Simulation summary

At the PET-OMat-S (machine-learned potential) level, ZnNiFeTi in F-43m shows an E<sub>f</sub> of -0.3 eV/atom.
At the HSE06 level, BiNa<sub>2</sub>Cs in Fm-3m shows an E<sub>f</sub> of -0.4 eV/atom.